Computed values

## anatase-type SnO2 (I41/amd), -1% uniaxial strain along [110]
PBEsol results
strain energy: 0.527 meV/atom
uniaxial tensile stress (negative in compression): -1.110 GPa

## Sn2TiS3Se3 (#156)
PET-OMat-S+D3(BJ) (machine-learned potential) results
bulk modulus: 40 GPa

## Mo4S6SeTe (#6), P = 4 GPa
PBE+D3(BJ) results
remark: doubtful: the gap is so narrow that the bands may be inverted
hole effective mass mh* harmonically averaged over directions: 0.704 m_e

## SnZnTi4N2 (#187)
PET-OMAD-S (machine-learned potential) results
volume per atom: 13.3 A^3/atom